Q: What does r2SCAN+rVV10 give for AlN with dual cation substitution by Be (8.33%) and Ge (8.33%) in the layered-hexagonal (h-BN-type) phase, layers held planar (fully relaxed, single Al<sub>40</sub>Be<sub>4</sub>Ge<sub>4</sub>N<sub>48</sub> SQS)?
A: The effective coordination number of Al is 4.5, the mean bond length of Al is 1.933 Å, the effective coordination number of Be is 3.4, the mean bond length of Be is 1.819 Å, the effective coordination number of Ge is 4.4 and the mean bond length of Ge is 1.900 Å.

Q: What does LAK with a full core hole on r2SCAN geometries give for an O atom (neighbours Ga at 1.85 Å (which has 4 O), Zn at 2.04 Å (4 O), In at 2.11 Å (5 O), Zn at 2.26 Å (4 O); 3.52 Å from the defect) at an O vacancy (charge +2; the missing O was bonded to 1 In, 1 Ga and 1 Zn; nearest metals Ga at 1.8 Å, Zn at 2.1 Å, In at 2.4 Å, Zn at 3.3 Å and In at 3.4 Å) in amorphous In-Ga-Zn oxide (In:Ga:Zn = 5:1:3) (1 eV broadening, energy scale calibrated to ZnO's measured peak) (remark: not checked against measurements; a learned potential made the glass)?
A: The peak cross-section of the O K-edge absorption (1st of 2 peaks) is 1.03 Mb and the peak cross-section of the O K-edge absorption (2nd of 2 peaks) is 0.45 Mb.

Task: estimate the LAK on r2SCAN geometries result for an O atom (bonded to 3 Ga; 3.87 Å from the defect) at interstitial H (charge -1; as a hydroxyl; nearest metals Ga at 2.4 Å, Ga at 2.5 Å, Ga at 2.6 Å, Ga at 2.6 Å and Ga at 2.9 Å) in am-Ga<sub>2</sub>O<sub>3</sub> (remark: such values missed their lab check; a learned potential made the glass; metals trap two of the electrons; includes a lasting rearrangement of the glass).
Answer: quadrupole coupling C_Q of ¹⁷O 4.97 MHz

Task: estimate the HSE06 on r2SCAN+rVV10 geometries result for polar o-phase ZrO<sub>2</sub> (Pca2_1) doped with Mg on 3.12% of cation sites, with 1.56% of the O sites vacant for charge compensation and a further 1.56% vacant uncompensated (unstressed, a single quasi-random Zr<sub>31</sub>MgO<sub>62</sub> supercell, uniform P reversal in which polar and spacer layers trade places).
Answer: theoretical band gap (at the transition state) 2.2 eV

Q: What does RPBE//r2SCAN+rVV10 give for the reaction H* + H* → H2(g) (recombinative desorption; both atoms leave one Si atom) with both atoms from the first of two neighbouring top atoms that aren't dimerised (SiH-H and SiH-H) on H-terminated Si(001)-(2×1) under −1.5% biaxial strain (lateral cell area of 2.29 nm²) (remark: r2SCAN+rVV10 missed its lab check on barriers; a higher saddle may lie on the way)?
A: The reverse barrier (from the adsorbed products) is 0.04 eV.

Task: estimate the DD-PBE0 on HSE06 geometries result for a complex of a Cd substitutional on In and a C substitutional on P in zinc-blende InP (charge -1, spin 1/2, about C3v symmetry, nucleus: Cd with 3 P at 2.56 Å and 1 C at 2.67 Å, part of the defect, 2.67 Å from the atom with the most spin).
Answer: net spin on the atom (in its Voronoi cell) 0.055 electrons

Task: estimate the DD-r2SCAN result for a complex of the H interstitial and a W substitutional on Hf in m-HfO<sub>2</sub> (net magnetization 1 μB (q = +2), 2 μB (q = +1), metastable geometry for q = +1) (remark: the pair isn't bound at some charges; such values missed their lab check).
Answer: vertical emission energy if radiative (electron capture at charge +2) 1.95 eV and vertical photoionization energy (electron release from charge +1) 4.00 eV

Q: What does r2SCAN+rVV10 give for the reaction Si-F + H2S → Si-SH + HF of one molecule with one Si-F bond in amorphous silicon oxyfluoride (SiOF) whose F atomic fraction is 7% (represented by Si<sub>36</sub>F<sub>8</sub>O<sub>68</sub>) (at one 1.58 Å bond picked for a low transition state and for a low product, with the attacked Si bonded to 1 F and 3 O, and the leaving F to 1 Si, before the molecule comes) (remark: the glass is a bond-switching model)?
A: The Bader charge of the attacked Si is 3.28 e and the Bader charge of the leaving F is -0.84 e.